r2SCAN meta-GGA predicts that trigonal Ba$_{3}$LaRh$_{2}$O$_{9}$ (#164) has a maximum ρλ over the transport axes of 71.9 ×10⁻¹⁶ Ω m² and a spin polarization P of the electric current of -100 %.
r2SCAN meta-GGA gives monoclinic NiAl (#12) a maximum ρλ over the transport axes of 25.8 ×10⁻¹⁶ Ω m².
r2SCAN meta-GGA gives tetragonal CaCu$_{2}$Al$_{9}$ (#141) a maximum ρλ over the transport axes of 20.0 ×10⁻¹⁶ Ω m².
r2SCAN meta-GGA predicts that monoclinic Sc$_{6}$PTe$_{3}$S$_{2}$ (#12) has a maximum ρλ over the transport axes of 78.1 ×10⁻¹⁶ Ω m².
r2SCAN meta-GGA gives SrAu6InSb2 (Cmcm) a maximum ρλ over the transport axes of 67.4 ×10⁻¹⁶ Ω m².
r2SCAN meta-GGA gives tetragonal Ta$_{3}$MoMn$_{2}$ (#123) a maximum ρλ over the transport axes of 15.8 ×10⁻¹⁶ Ω m² and a spin polarization P of the electric current of -6 %.
r2SCAN meta-GGA gives monoclinic Cu$_{5}$FeS$_{4}$ (#6) a maximum ρλ over the transport axes of 982 ×10⁻¹⁶ Ω m².
r2SCAN meta-GGA gives Ba2MgZn3Sn4 (P-4m2) a maximum ρλ over the transport axes of 183 ×10⁻¹⁶ Ω m².